Calculated properties

Compound; Symmetry; Theory; Result; experiment
CaEu2(BO3)2; R-3m; r²SCAN+U, with Eu²⁺ and U = 5 eV; "r2SCAN+U energy of the lowest unoccupied 4f state 12.1 eV; energy position of the topmost occupied 4f state from r²SCAN+U 1.3 eV"; -
tetragonal LuOCl; P4/nmm; rev-vdW-DF2; magnetization M 0.00 μ_B/atom; -
orthorhombic CoBrCl; Pna2_1; r²SCAN+U+rVV10; "density ρ 3.64 g cm⁻³; energy relative to competing phases 66 meV per atom"; -
EuPtZn2Ge; I4mm; r2SCAN meta-GGA; K0 88 GPa; -
monoclinic MoOsIr; P2_1/m; r2SCAN meta-GGA; "modulus of rigidity 215 GPa; E 539 GPa"; -
Mn2NiSn6; I4/m; r2SCAN meta-GGA; formation energy per atom 0.01 eV per atom; -
As2PoTe2; C2/m; r²SCAN+rVV10; "density ρ 6.83 g cm⁻³; cohesive energy Ec 2.70 eV per atom"; -
tetragonal LiCuAl2Se4; I-4; HSE06 hybrid DFT; magnetization M 0.00 μ_B/atom; -
K2MgH4; I4/mmm; DD-RSH-CAM; calculated difference between the lowest direct and fundamental band gaps (E_dir − Eg) in DD-RSH-CAM 0.40 eV; -
orthorhombic MgRh3; Imm2; r2SCAN meta-GGA; formation energy per atom -0.27 eV per atom; -
triclinic LuHfHO3; P-1; r2SCAN meta-GGA; formation energy per atom -3.10 eV per atom; -
KLa(CO3)2; Pmc21; GGA-PBE; formation energy per atom -2.16 eV per atom; -
ThSiO4; I41/amd; r2SCAN meta-GGA; "modulus of rigidity 60 GPa; E 163 GPa"; -
Hg2TeI2; Cc; HSE06 hybrid DFT; formation energy per atom -0.37 eV per atom; -
hexagonal BaCuSn; P6_3/mmc; r2SCAN meta-GGA; mean atomic volume 30.2 Å³/atom; -
BaSrCo2O5; Pmmm; r²SCANh; mean atomic volume 13.1 Å³/atom; -
cubic ScMnFeGe; F-43m; r2SCAN meta-GGA; mean atomic volume 14.6 Å³/atom; -
triclinic LiCaZr2F11; P1; r2SCAN meta-GGA; mean atomic volume 14.3 Å³/atom; -
monoclinic CaY2Se4; P2/m; HSEsol; formation energy per atom -2.18 eV per atom; -
monoclinic MnCr2Se3S; Cm; r2SCAN meta-GGA; magnetization M 0.00 μ_B/atom; -
tetragonal Cs2AgCl4; I4/mmm; r²SCAN+rVV10; formation energy per atom -1.66 eV per atom; -
tetragonal BiPd2O4; I4_1/a; GGA-PBE; "density ρ 8.96 g cm⁻³; energy relative to competing phases -38 meV per atom; cohesive energy Ec 3.96 eV per atom; electronic DOS g(EF) 0.61 per eV per atom"; -
orthorhombic YMgFe2S4; Ima2; r2SCAN meta-GGA; formation energy per atom -1.20 eV per atom; -
Mo3Re; Pm-3n; r2SCAN meta-GGA; magnetization M 0.00 μ_B/atom; -
orthorhombic As2O3; P2_12_12_1; r²SCAN+D4; magnetization M 0.00 μ_B/atom; -
K2NiF4-type Ba2PbO4; -; r²SCANh; "calculated minimum direct energy gap 3.10 eV; density ρ 7.37 g cm⁻³; energy relative to competing phases -25 meV per atom"; density 7.34 g/cm³ (tetragonal)
B2 TaRu; Pm-3m; GGA-PBEsol; "density ρ 15.13 g cm⁻³; electronic DOS g(EF) 1.64 per eV per atom"; TaRu (L1_0, P4/mmm): density 14.83 g/cm³
cubic K2MgCoF6; Fm-3m; r²SCAN+U; "density ρ 3.51 g cm⁻³; energy relative to competing phases 2 meV per atom"; -
Cs2NaAu3Bi2; R3m; r²SCAN+rVV10; K0 18 GPa; -
Co3Te2O10; C2/m; r²SCAN+U+rVV10; magnetization M 0.00 μ_B/atom; -
Nb5N6; P63/mcm; r2SCAN meta-GGA; magnetization M 0.00 μ_B/atom; -
orthorhombic Li15Lu16AuO32; Pmm2; HSE06 hybrid DFT; formation energy per atom -2.95 eV per atom; -